In2GaAlO6 [R3] (+1.5% biaxial strain in the (10-10) plane) was studied in PBEsol, where its atomic volume equals 11 Å^3/atom. orthorhombic Hf2CoPd3Si4 [C222] was studied in MACE-MPA-0 (machine-learned potential), where its incompressibility equals 182 GPa.